Computed values

When a substrate-free Hf0.5Zr0.5O2 film with a thickness of 8 cation layers, cut parallel to the (101) plane of the polar Pca21 crystal (polarized along c, alternating planes of hafnium and zirconium, 1 oxygen per 37 Å² of each face exchanged one-to-one for NH) is calculated with HSE06 on r2SCAN+rVV10 geometries (remark: not checked against measurements; includes the effect of the field from its faces' net charge), the surface excess energy per unit area, averaged over the top and bottom surfaces and referenced to the crystal and free NH3 and H2O at 0 K is 2.194 J m-2, the energy above the monoclinic bulk (space group P21/c), with NH3 and H2O referenced to the free molecules at 0 K is 696.5 meV per cation and the ΔE_rxn of the bare slab with NH3, evolving H2O, per O exchanged for NH (negative if exothermic) is 0.915 eV.